* Y4S3O4 (space group Amm2), under 3 GPa: vdW-DF-cx hole mass (harmonic mean over directions) 0.895 m_e
* HP1-SiS2 (space group P21/c), +3.6% shear strain between [010] and [100]: r2SCAN+D3(BJ) hole mass (harmonic mean over directions) 1.460 m_e, energy relative to the unstrained cell 1.036 meV/atom, shear stress 0.405 GPa
* Be5Cd3S4Se4 (space group P3m1), under 12 GPa: r2SCAN hole mass (harmonic mean over directions) 0.421 m_e
* C10H8BrN3O2 (space group P2_1/m), (001) biaxial strain, ε = +1%: rVV10 (remark: doubtful: the k-points may have missed a band edge, or a crossing of bands) hole mass (harmonic mean over directions) 4.868 m_e
* BaO6Br2 (space group C2/c): HSE06 (remark: doubtful) hole mass (harmonic mean over directions) 3.771 m_e
* SnAg2SiTe4 (space group P1), +4.5% [010] uniaxial strain: PBEsol (remark: doubtful: the gap is so narrow that the bands may be inverted) hole mass (harmonic mean over directions) 0.207 m_e
* CH3N3O2S (space group P-1): rVV10 (remark: doubtful) hole mass (harmonic mean over directions) 4.419 m_e
* Ba2CN2Cl2 (space group C2/m): optB86b-vdW+U+SOC (remark: doubtful) hole mass (harmonic mean over directions) 4.790 m_e
* Cs4Pb2Cl4IBr3 (space group Amm2): vdW-DF-C09 hole mass (harmonic mean over directions) 0.441 m_e
* FeLa2LiO6 (space group R-3), +0.75% [0001] uniaxial strain: r2SCAN (remark: not the ground state; doubtful) hole mass (harmonic mean over directions) 1.681 m_e
* C2H3N (ethanenitrile) (space group P2_1/c), under 1.5 GPa: rVV10 (remark: doubtful) hole mass (harmonic mean over directions) 3.594 m_e
* BaAuBiSe3 (space group P21/m): PBEsol hole mass (harmonic mean over directions) 1.182 m_e